- gas-phase ligand exchange SiH(N(CH3)2)3 + AlCl3 → SiHCl(N(CH3)2)2 + Al(N(CH3)2)Cl2: collision-limit rate theory on ωB97M-V//ωB97X-D3(BJ) (remark: not checked against measurements; no saddle was found, and the real rate may be far lower; the pair may be trapped as a complex; a second search found a slower path, over a saddle) upper limit to log10 of the reaction efficiency k/k_coll at 100 °C (high-pressure limit) -0.6, upper limit to log10 of the reaction efficiency k/k_coll at 200 °C (high-pressure limit) -0.4, upper limit to log10 of the reaction efficiency k/k_coll at 300 °C (high-pressure limit) -0.3, upper limit to log10 of the reaction efficiency k/k_coll at 400 °C (high-pressure limit) -0.2
- gas-phase proton-transfer ligand exchange between ZnCl2 and (CH3)3CNH2 forming Zn((CH3)3CNH)Cl + HCl: collision-limit rate theory on ωB97M-V//ωB97X-D3(BJ) (remark: this method missed its lab check on rates; no saddle was found, and the real rate may be far lower) upper limit to log10 of the reaction efficiency k/k_coll at 100 °C (high-pressure limit) -13.9, upper limit to log10 of the reaction efficiency k/k_coll at 200 °C (high-pressure limit) -10.9, upper limit to log10 of the reaction efficiency k/k_coll at 300 °C (high-pressure limit) -9.0, upper limit to log10 of the reaction efficiency k/k_coll at 400 °C (high-pressure limit) -7.6
- Si(OCH2)(OCH3)3 + HBr abstraction channel of the gas-phase Br + Si(OCH3)4 reaction: collision-limit rate theory on ωB97M-V//ωB97X-D3(BJ) (remark: no saddle was found, and the real rate may be far lower) upper limit to log10 of the reaction efficiency k/k_coll at 100 °C (high-pressure limit) -4.3, upper limit to log10 of the reaction efficiency k/k_coll at 200 °C (high-pressure limit) -2.9, upper limit to log10 of the reaction efficiency k/k_coll at 300 °C (high-pressure limit) -2.0, upper limit to log10 of the reaction efficiency k/k_coll at 400 °C (high-pressure limit) -1.3
- metathesis reaction ZrH3Cl + AlH3 → ZrH4 + AlH2Cl in the gas phase: collision-limit rate theory on ωB97M-V//ωB97X-D3(BJ) (remark: not checked against measurements; no saddle was found, and the real rate may be far lower; the pair may be trapped as a complex) upper limit to log10 of the reaction efficiency k/k_coll at 100 °C (high-pressure limit) -8.4, upper limit to log10 of the reaction efficiency k/k_coll at 200 °C (high-pressure limit) -6.7, upper limit to log10 of the reaction efficiency k/k_coll at 300 °C (high-pressure limit) -5.5, upper limit to log10 of the reaction efficiency k/k_coll at 400 °C (high-pressure limit) -4.7
- gas-phase oxidative addition of GeH4 to RhH(CO)3 to form RhH2(GeH3)(CO)3: collision-limit rate theory on ωB97M-V//ωB97X-D3(BJ) (remark: this method missed its lab check on rates; no saddle was found, and the real rate may be far lower; may be far slower at low pressure) upper limit to log10 of the reaction efficiency k/k_coll at 400 °C (high-pressure limit) -0.1
- metathesis reaction HfF4 + Ga(CH3)3 → Hf(CH3)F3 + Ga(CH3)2F in the gas phase: collision-limit rate theory on ωB97M-V//ωB97X-D3(BJ) (remark: not checked against measurements; no saddle was found, and the real rate may be far lower) upper limit to log10 of the reaction efficiency k/k_coll at 100 °C (high-pressure limit) -10.2, upper limit to log10 of the reaction efficiency k/k_coll at 200 °C (high-pressure limit) -7.8, upper limit to log10 of the reaction efficiency k/k_coll at 300 °C (high-pressure limit) -6.2, upper limit to log10 of the reaction efficiency k/k_coll at 400 °C (high-pressure limit) -5.1
- reaction in which gaseous PtCl2(CO)2 and Al(N(CH3)2)3 swap ligands to produce gaseous Pt(N(CH3)2)Cl(CO)2 and Al(N(CH3)2)2Cl: collision-limit rate theory on ωB97M-V//ωB97X-D3(BJ) (remark: not checked against measurements; no saddle was found, and the real rate may be far lower; one step's saddle wasn't found in DFT; the pair may be trapped as a complex) upper limit to log10 of the reaction efficiency k/k_coll at 100 °C (high-pressure limit) -0.1, upper limit to log10 of the reaction efficiency k/k_coll at 200 °C (high-pressure limit) -0.1, upper limit to log10 of the reaction efficiency k/k_coll at 300 °C (high-pressure limit) -0.1, upper limit to log10 of the reaction efficiency k/k_coll at 400 °C (high-pressure limit) -0.1
- Ir(hfac)(CO)2(g) + CH3OH(g) → Ir(CH3O)(CO)2(g) + Hhfac(g), Hhfac: hexafluoroacetylacetone (enol), hfac: hexafluoroacetylacetonate: collision-limit rate theory on ωB97M-V//ωB97X-D3(BJ) (remark: this method missed its lab check on rates; no saddle was found, and the real rate may be far lower) upper limit to log10 of the reaction efficiency k/k_coll at 100 °C (high-pressure limit) -19.5, upper limit to log10 of the reaction efficiency k/k_coll at 200 °C (high-pressure limit) -15.0, upper limit to log10 of the reaction efficiency k/k_coll at 300 °C (high-pressure limit) -12.0, upper limit to log10 of the reaction efficiency k/k_coll at 400 °C (high-pressure limit) -10.0
- gas-phase ligand exchange Ti(N(CH3)2)2Cl2 + AlH3 → TiH(N(CH3)2)2Cl + AlH2Cl: collision-limit rate theory on ωB97M-V//ωB97X-D3(BJ) (remark: not checked against measurements; no saddle was found, and the real rate may be far lower; one step's saddle wasn't found in DFT; the pair may be trapped as a complex) upper limit to log10 of the reaction efficiency k/k_coll at 100 °C (high-pressure limit) -2.5, upper limit to log10 of the reaction efficiency k/k_coll at 200 °C (high-pressure limit) -1.8, upper limit to log10 of the reaction efficiency k/k_coll at 300 °C (high-pressure limit) -1.3, upper limit to log10 of the reaction efficiency k/k_coll at 400 °C (high-pressure limit) -1.0